{"compound": "initially bare NbN(100), after adsorbing 5.2 H per nm²", "system": "removal of one surface atom as NbH(g), 0.78 nm² cell", "method": "r²SCAN+rVV10", "remark": "not checked against measurements; a rebuilt layer, which a real surface needn't reach; an upper bound", "ΔE_removal at the most favorable site found, with any ligands drawn from the surface [eV]": 7.93}
{"compound": "V_O + Se near the interface of a-Al₂O₃ on a-InGaZnO₄", "system": "within non-crystalline InGaZnO₄, 0.2 Å from interface no. 1", "method": "TASK", "remark": "one site in one model; the glass itself may hold the carrier; the passivant doesn't stay bonded at the defect; includes a wider rearrangement of the stack; an unsure charge correction; its depth differs with its charge; the same calculation in HSE06 missed its lab check", "(+6/+4) charge transition level above the VBM of amorphous InGaZnO₄ [eV]": 0.45}
{"compound": "clean NiSi(010) (Pnma setting, b the shortest axis)", "system": "surface Si atom (bonded to 4 Ni and Si, and to S of the adsorbate; level with the adsorbate-free surface's top heavy atom) beside reacted BuSH (split into C4H9S (on Si) and H (on Si)), adsorbed at a surface density of 0.89 × 10¹⁴ per cm²", "method": "r²SCAN on r²SCAN+rVV10 geometries", "remark": "the thin slab distorts; the surface is metastable, as it has a lower form; other products may be lower", "ground-state QTAIM charge of Si [e]": 0.72, "Bader charge on Si in the core-hole state, including the charge of the hole [e]": -0.16}
{"compound": "In-Zn-O in the amorphous phase (In:Zn at. ratio 1:5)", "system": "H atom (of a hydroxyl; nearest O at 0.974 and 2.19 Å; its O has Zn at 2.01 Å (which has 4 O), Zn at 2.10 Å (5 O), Zn at 2.11 Å (4 O)) at interstitial H (charge -1; as a hydroxyl; nearest metals Zn at 2.4 Å, Zn at 2.4 Å, Zn at 2.6 Å, Zn at 2.8 Å and In at 2.9 Å)", "method": "LAK on r²SCAN geometries", "remark": "such values missed their lab check, which had only other elements; a learned potential made the glass; it may ionize in a larger cell; metals trap two of the electrons, and in HSE06 such forms are almost never as stable as charge +1", "C_Q (e²qQ/h) of ²H [MHz]": 0.274, "electric field gradient asymmetry parameter": 0.03}
{"compound": "amorphous indium gallium zinc oxide with an atomic ratio of In:Ga:Zn = 3:1:1", "system": "O atom (neighbours Zn at 1.84 Å (which has 3 O), Zn at 1.89 Å (4 O), In at 2.07 Å (5 O); 2.65 Å from the defect) at an O vacancy (charge 0; the missing O was bonded to 3 In and 1 Zn; nearest metals In at 1.8 Å, In at 2.1 Å, Zn at 2.4 Å, In at 2.4 Å and Ga at 2.9 Å)", "method": "r²SCAN ΔSCF", "remark": "not checked against measurements; a learned potential made the glass", "oxygen 1s core-level binding energy minus its mean value in the film without defects [eV]": 0.52}
{"compound": "NF₃ on aminated m-HfO₂(001) (3.8 bridging NH₂ and 3.8 bridging OH per nm²)", "system": "molecular adsorption, coverage 0.95 nm⁻²", "method": "RPBE-D3//r²SCAN+rVV10", "remark": "not checked against measurements; the surface is metastable, as it has a lower form; at best metastable, as a reacted form is lower in r2SCAN+rVV10", "adsorption energy, negative when adsorption is favourable [eV]": -0.12}
{"compound": "WC", "space_group": "P6̄m2", "system": "tin diffusion by exchange with a vacancy, substitutional on the W site, paired with V_W", "method": "RPBE on r²SCAN geometries", "remark": "not checked against measurements; activation energies built on it missed their lab check", "E_m in the (001) plane [eV]": 3.99, "upper bound on the barrier to 3D long-range migration, E_m [eV]": 4.02, "peak energy of the highest impurity–vacancy exchange step, measured from the most strongly bound impurity–vacancy pair [eV]": 1.30}
{"compound": "Ga-Zn-O in the amorphous phase (Ga:Zn at. ratio 5:1)", "system": "O atom (neighbours Ga at 1.89 Å (which has 3 O), Ga at 1.98 Å (5 O), Ga at 2.06 Å (5 O); 3.02 Å from the defect) at an O vacancy (charge 0; the missing O was bonded to 3 Ga and 1 Zn; nearest metals Ga at 1.4 Å, Ga at 1.8 Å, Zn at 2.6 Å, Ga at 2.8 Å and Ga at 3.5 Å), broadening = 1 eV, energy calibrated to expt. ZnO peak", "method": "r²SCAN with a full core hole", "remark": "such values missed their lab check; a learned potential made the glass; includes a lasting rearrangement of the glass", "O K-edge absorption onset at a cross section of 0.25 Mb [eV]": 531.94, "O K-edge absorption centroid position in the 528–548 eV window [eV]": 538.72, "1st peak energy in O K-XANES (of 3 peaks) [eV]": 534.3, "position of the 2nd of 3 oxygen K-edge absorption peaks [eV]": 539.2, "O K-edge absorption peak energy (3rd of 3 peaks) [eV]": 547.0}